Calculated properties

electron-impact ion-pair formation from gas-phase Zn(SH) giving Zn⁺ + SH⁻ was studied in r²SCAN-D4//ωB97X-D3(BJ) (remark: not checked against measurements), where its reaction threshold energy from thermochemistry at 0 K equals 8.63 eV.
Within optB88-vdW//rev-vdW-DF2, the CHCC/Mo(111) adsorption system (remark: the same calculation in rev-vdW-DF2 missed its lab check) is found to have a formation energy relative to CH4(g) and H2(g) of 2.77 eV.
The reaction Ru(chd)(CO)3 → C9H7O3Ru* + H* (by C-H scission; Ru(chd)(CO)3 = tricarbonyl(1,3-cyclohexadiene)ruthenium) at a full inhibitor layer of acetylacetone (enol) (bound by Hacac → C5H7O2* + ½ H2; 2.5 per nm²) on bare Ru(0001) surface (1.57 nm² supercell) was studied in r²SCAN+rVV10 (remark: not checked against measurements; the inhibitors move aside, over an unknown barrier), where its transition-state energy relative to the separated reactants equals 0.81 eV, its ΔE‡ (from the adsorbed state) equals 1.60 eV, its change in transition-state energy on inhibition, inhibited minus uninhibited, most favourable site on each surface equals 3.79 eV and its reaction energy to the adsorbed products, relative to the separated reactants equals 0.39 eV.
Within r²SCAN+rVV10, adsorbed XeF2 on the Si0.5Ge0.5(100)-2×1 surface with singly Cl-terminated dimers (one Cl per dimer atom) (molecularly adsorbed at 0.82 per nm²) (remark: one random arrangement of the alloy; at best metastable, as a reacted form is lower in r2SCAN+rVV10) is found to have an adsorbate net charge from Bader analysis of -0.03 e and a change in vacuum level on adsorption of -0.10 eV.
Within transition-state theory on HSE06-D3(BJ)//r²SCAN+rVV10, the ligand transfer F* + SiCl2(CH3)2 → Cl* + SiFCl(CH3)2, which hands Cl to a top Hf atom (originally bonded to 5 F and 3 O) on fluorinated monoclinic HfO2(-111), with 18.3 F per nm² (1.31 nm² cell) (remark: r2SCAN+rVV10 missed its lab check on barriers; a lower path may exist; the starting site has a lower form; the surface is metastable, as it has a lower form) is found to have a log10 of the rate per empty site in s⁻¹ for gas-phase reactant at 1 Torr crossing the barrier at 150 °C of -9.4, a log10 of the rate per empty site in s⁻¹ for gas-phase reactant at 1 Torr crossing the barrier at 250 °C of -7.6, a log10 of the rate per empty site in s⁻¹ for gas-phase reactant at 1 Torr crossing the barrier at 350 °C of -6.3, a log10 of the unimolecular rate constant in s⁻¹ at 150 °C, adsorbed state to transition state of -5.3, a log10 of the unimolecular rate constant in s⁻¹ at 250 °C, adsorbed state to transition state of -2.1 and a log10 of the unimolecular rate constant in s⁻¹ at 350 °C, adsorbed state to transition state of 0.1.
Within LAK on r²SCAN geometries, an O atom (bonded to 3 In; 3.10 Å from the defect) at an O vacancy holding one H (charge -1; as H on metal; the missing O was bonded to 3 In and 1 Zn; nearest metals In at 1.8 Å, In at 2.0 Å, Zn at 2.1 Å, In at 3.2 Å and In at 3.4 Å) in a-In-Zn-O (cation ratio In:Zn = 2:1) (remark: such values missed their lab check; a learned potential made the glass; it may ionize in a larger cell; metals trap two of the electrons, and in HSE06 such forms are almost never as stable as charge +1; includes a lasting rearrangement of the glass) is found to have a nuclear quadrupole coupling constant C_Q of ¹⁷O of 4.93 MHz.
the gas-phase dissociative electron attachment e⁻ + SiCl(OH) → SiCl⁻ + OH was studied in CCSD(T)//ωB97X-D3(BJ) (remark: not checked against measurements), where its reaction threshold energy from thermochemistry at 0 K equals 4.08 eV.
Within rev-vdW-DF2 on r²SCAN+rVV10 geometries, one H2 molecule in amorphous Ta2O5 (at one cell's bottleneck, in a ring of 8 Ta and 8 O atoms, centred 1.5 Å from the nearest atom of the undisturbed glass, closest contact H to O 1.86 Å) (remark: not checked against measurements; a learned potential made the glass; bonds of the glass change; a lower path may be missing; the top is approximate, as no saddle converged) is found to have a bottleneck energy of the easiest permeation path through the glass, relative to the permeant in vacuum of 1.22 eV and a diffusion activation energy ED (maximum along the most favourable pathway through the glass, measured from the most stable site) of 1.28 eV.